Computed values

Within LDA (VWN), Ge2HfNb2Y (P4mm) is found to have a density of states within about 0.2 eV of the Fermi level of 0.742 states/eV per atom.

Within r2SCAN+SOC, LaPtSn3 (I4mm) is found to have a calculated band gap of 0.00 eV.